DFT results

1. InAlPSb [P21/m], +2% biaxial strain in the (001) plane: r2SCAN longest Al bond length in the first coordination shell 2.575 Å, lattice strain perpendicular to the (001) planes -1.851 %
2. C6H18AlCl3N2 [Pnma], -1% uniaxial strain along [100]: HSE06+D3 longest Al bond length in the first coordination shell 2.183 Å, strain averaged over the two transverse directions 0.367 %
3. GaAl5As6 [Pmm2], at 1 GPa: PBEsol longest Al bond length in the first coordination shell 2.450 Å, dilatation ΔV/V -1.339 %
4. orthorhombic Al3B4P5As2 [Imm2], ε_biax = -0.75% in the (010) plane: r2SCAN longest Al bond length in the first coordination shell 2.371 Å, lattice strain perpendicular to the (010) planes 0.419 %
5. Al3GaO4 [C2], +2% biaxial strain in the (001) plane: HSE06 longest Al bond length in the first coordination shell 2.037 Å, lattice strain perpendicular to the (001) planes -0.224 %
6. orthorhombic AlPt2 [Pnma], ε_biax = +1.5% in the (100) plane: r2SCAN longest Al bond length in the first coordination shell 2.946 Å, lattice strain perpendicular to the (100) planes -1.423 %
7. Zr2Al3 [Fdd2], -3% biaxial strain in the (001) plane: r2SCAN longest Al bond length in the first coordination shell 3.313 Å, lattice strain perpendicular to the (001) planes 1.919 %
8. monoclinic Al5RuCuCo2Pt [Cm], uniaxial strain ∥ [010]: -3%: r2SCAN longest Al bond length in the first coordination shell 3.057 Å, strain averaged over the two transverse directions 0.976 %
9. monoclinic Al5NiRu4 [C2/m], uniaxial strain ∥ [010]: +3%: r2SCAN longest Al bond length in the first coordination shell 3.032 Å, strain averaged over the two transverse directions -0.677 %
10. orthorhombic AlCu5NiRu [Pmm2], 8 GPa: r2SCAN longest Al bond length in the first coordination shell 2.587 Å, dilatation ΔV/V -3.968 %
11. orthorhombic Al4Ag5 [Immm], ε_biax = -2.4% in the (010) plane: r2SCAN longest Al bond length in the first coordination shell 3.079 Å, lattice strain perpendicular to the (010) planes 4.668 %
12. monoclinic NbAlLu2O7 [Cm], ε_biax = +1.6% in the (001) plane: r2SCAN longest Al bond length in the first coordination shell 1.809 Å, lattice strain perpendicular to the (001) planes -1.745 %
13. orthorhombic AlRu3Ni4 [Pmmm], ε_biax = +0.75% in the (001) plane: r2SCAN longest Al bond length in the first coordination shell 2.592 Å, lattice strain perpendicular to the (001) planes -0.912 %
14. orthorhombic Al12W2NbTi [Pmmm]: r2SCAN longest Al bond length in the first coordination shell 2.867 Å
15. monoclinic AlGa7N8 [Cm], 4 GPa: r2SCAN longest Al bond length in the first coordination shell 1.895 Å, dilatation ΔV/V -1.917 %
16. monoclinic GaAlFe2K2H12 [C2], ε_biax = -1.5% in the (001) plane: r2SCAN longest Al bond length in the first coordination shell 1.795 Å, lattice strain perpendicular to the (001) planes 1.002 %
17. orthorhombic AlAg2 [Cmmm]: r2SCAN longest Al bond length in the first coordination shell 2.974 Å
18. orthorhombic Al4AuNiSr2 [Amm2], ε_biax = -1% in the (001) plane: r2SCAN longest Al bond length in the first coordination shell 2.980 Å, lattice strain perpendicular to the (001) planes 0.696 %
19. orthorhombic AlCo3Mn2 [Cmmm], uniaxial strain ∥ [001]: +0.5%: PBEsol longest Al bond length in the first coordination shell 2.856 Å, strain averaged over the two transverse directions -0.179 %
20. orthorhombic Al10NiCo3Ti2 [Amm2], uniaxial strain ∥ [010]: +0.8%: r2SCAN longest Al bond length in the first coordination shell 2.984 Å, strain averaged over the two transverse directions -0.166 %
21. monoclinic AlGaN2 [Cm], ε_biax = -0.8% in the (001) plane: r2SCAN longest Al bond length in the first coordination shell 1.903 Å, lattice strain perpendicular to the (001) planes 0.573 %
22. monoclinic AlB2N3 [Cm], 4.5 GPa: r2SCAN+rVV10 longest Al bond length in the first coordination shell 1.949 Å, dilatation ΔV/V -4.993 %
23. orthorhombic Al6Au5Ag3 [Amm2], 2.5 GPa: r2SCAN longest Al bond length in the first coordination shell 3.421 Å, dilatation ΔV/V -2.049 %
24. orthorhombic AlHf7C2N2 [Pmm2], ε_biax = +3% in the (001) plane: r2SCAN longest Al bond length in the first coordination shell 2.078 Å, lattice strain perpendicular to the (001) planes -1.865 %